First-principles data

crystal; case; functional; remark; result
gas-phase dissociative ionization e⁻ + Hf(NMe2)2(OH) → Hf(NMe2)2⁺ + OH + 2 e⁻; -; ωB97M-V//ωB97X-D3(BJ); not checked against measurements; thermochemical threshold at 0 K 11.23 eV
gas-phase reaction WCl5 + Si(OH)(NH2)3 → W(OSi(NH2)3)Cl4 + HCl; "second reactant: a molecular model of a silanol on nitride; surface modeled: silicon nitride"; r²SCAN-D4//ωB97X-D3(BJ); "not checked against measurements; strong spin-orbit coupling is left out"; enthalpy change of the reaction at 298 K -59.0 kJ/mol
non-crystalline SiO2 with 1 mol of OH per 6 mol of Si (simulation cell Si36O75H6); reaction Si-O + H2O → Si-OH + H-O of one molecule with one Si-O bond, transition state for one 1.63 Å Si–O bond chosen for a low TS energy, attacked Si bonded to 4 O, leaving O bonded to 2 Si with a bond angle of 138°; r²SCAN+rVV10; the glass is a bond-switching model; "q_Bader(attacked Si) 3.27 e; Bader charge q(O) of the leaving atom -1.56 e; q_Bader(O of the molecule) -1.38 e; transferred-H Bader charge 0.66 e"
amorphous In-Ga-Zn oxide (In:Ga:Zn = 1:1:2); "Ga atom (neighbours O at 1.77, 1.83, 1.86 and 2.06 Å; nearest metal Ga at 2.74 Å; 3.21 Å from the defect) at an O vacancy (charge +2; the missing O was bonded to 2 Ga and 1 Zn; nearest metals Zn at 1.9 Å, Ga at 2.2 Å, Zn at 2.5 Å, Zn at 2.6 Å and Ga at 2.9 Å)"; HSE06 on r²SCAN geometries; "such values missed their lab check; a learned potential made the glass; includes a lasting rearrangement of the glass"; "⁷¹Ga quadrupolar coupling constant C_Q 38.0 MHz; EFG asymmetry parameter η 0.74"
gaseous SiHEt; name: ethylhydridosilicon; ωB97M-V//ωB97X-D3(BJ); -; "Si 3p weight in the excess-electron MO of the relaxed anion 95 %; root-mean-square radius of the excess electron's orbital at the optimized anion geometry 2.1 Å"
ordinary Si–Si bond in the vicinity of the Si(001)/Si4O5N2 interface; 1.0 Å into the Si from interface 1, total charge 0, reaction: among the atoms of Si-Si + HCl, a step that breaks Si-Si and Cl-H and forms Si-H, Si-Cl and Si-H; RPBE + transition-state theory with a kT/h prefactor; "one path at one site in one model; a more direct path may be much lower; not checked against measurements"; "decadic logarithm of the forward rate constant in 1/s, corrected for zero-point energy, at 125 °C -3.4; decadic logarithm of the forward rate constant in 1/s, corrected for zero-point energy, at 400 °C 3.5; decadic logarithm of the ZPVE-corrected rate constant of the reverse reaction in s⁻¹ at 125 °C 4.1; decadic logarithm of the ZPVE-corrected rate constant of the reverse reaction in s⁻¹ at 400 °C 8.0"
the aqueous cleavage of the Si-C bond of Si(CH2SiH3)2F-CH2SiH3 (a cluster model of SiC or SiCO) by acid hydrolysis with H3O⁺; 3 further explicit waters, etchant at 1 mol/L, direct path with no adduct; r²SCAN-D4/SMD//B3LYP-D4; "this method missed its lab check; probably too high, as the hydronium must stay beside the bond"; "free energy of the pre-reaction complex with respect to the isolated reactants at 25 °C 39.9 kJ/mol; Gibbs energy of the first transition state relative to the separated reactants (2 H transfers, 25 °C) 158.7 kJ/mol; Gibbs free energy of the intermediate (bond intact) relative to the separated reactants at 25 °C 155.7 kJ/mol; relative free energy of the product complex (PC) at 25 °C, with the sum of the isolated reactants set to zero -48.3 kJ/mol"
the gas-phase dissociative ionization e⁻ + tBu → Me2C=CH2 + H⁺ + 2 e⁻; parent molecule: tert-butyl radical; CCSD(T)//ωB97X-D3(BJ); not checked against measurements; thermochemical threshold at 0 K 15.08 eV
the gas-phase reaction Ir(acac)3 + H2O → Ir(OH)(acac)2 + Hacac; acac: acetylacetonato; ωB97M(2)//PBE0-D3(BJ); not checked against measurements; reaction enthalpy ΔH_r at T = 298 K 181.4 kJ/mol
O-precovered Mo(110) (10.7 O per nm²) with adsorbed MoO2I; lateral cell area: 1.12 nm²; optB88-vdW//rev-vdW-DF2; "the same calculation in rev-vdW-DF2 missed its lab check on clean surfaces; the layer rearranges into a higher form than its reference, and a lower one may exist; a bond is so stretched that an adsorbate may be little more than its pieces; an adsorbed state may be short-lived; the layer has a lower arrangement that the search missed"; shift in adsorption energy vs. the clean surface (positive if weaker) 2.13 eV
the reactant complex of the gas-phase reaction Si(CH3)3(OCH3) + HOSiH2OSiH2OH → Si(CH3)3(OSiH2OSiH2OH) + CH3OH; "singlet; second reactant: a molecular model of a pair of neighbouring silanols; surface modeled: silica"; r²SCAN-D4//ωB97X-D3(BJ); not checked against measurements; relative enthalpy at 298 K (vs. separated reactants) -49.8 kJ/mol
wurtzite Al0.75Sc0.25N with Be on 12.5% of the cation sites and compensating vacancies on 4.17% of the N sites; stress-free, Al30Sc12Be6N46 SQS supercell, one configuration; r²SCAN+rVV10; -; "Al effective coordination number 3.9; mean bond length around Al 1.893 Å; Be effective coordination number 3.2; mean bond length around Be 1.736 Å; Sc effective coordination number 3.9; mean bond length around Sc 2.076 Å"
Ca-substituted perovskite SrTiO3 (4 Ca on Sr sites per 8 formula units); one quasi-random cell, stress-free, space group Pmm2; r²SCAN+rVV10; not checked against measurements; "effective coordination number (ECoN) of Ca 8.2; greatest distance of any Ca atom from its ideal site 0.50 Å; mean bond distance around Ti 1.937 Å; min. Ti bond length 1.819 Å; effective coordination number (ECoN) of Ti 5.6; greatest distance of any Ti atom from its ideal site 0.19 Å"
gaseous Cu(hfac)(vtms); 10 Pa in 100 Pa of N2, hfac: hexafluoroacetylacetonate, vtms: vinyltrimethylsilane, SiC5H12; unimolecular rate theory on PBE0-D3(BJ); the same calculation in ωB97M-V missed its lab check on main-group rates; "log10 of an upper bound on the summed rates of all one-step unimolecular decomposition channels in s⁻¹ at 100 °C -5.9; log10 of an upper bound on the summed rates of all one-step unimolecular decomposition channels in s⁻¹ at 200 °C -0.4; log10 of an upper bound on the summed rates of all one-step unimolecular decomposition channels in s⁻¹ at 300 °C 3.1; log10 of an upper bound on the summed rates of all one-step unimolecular decomposition channels in s⁻¹ at 400 °C 5.6; lower bound on the temperature at which the total one-step unimolecular decomposition rate reaches 0.01 s⁻¹ 165 °C"
InAs (F-43m) with a substitutional selenium concentration of 1.1×10²¹ cm⁻³ (6.25% of the arsenic sublattice); neutral dopants in a periodic supercell, lattice constants fixed at the undoped r2SCAN+rVV10 values, without SOC; HSE06 on r²SCAN geometries; "not checked against measurements; the sampled k-points may miss some valleys"; Fermi energy measured from the bottom of the conduction band 1.508 eV
CuAu-I GaAlAs2; Al-site Cr (Cr_Al), alloy with ordered site occupancies; r²SCAN with HSE06 band edges; this method missed its lab check; most positive thermodynamically stable charge state 1 e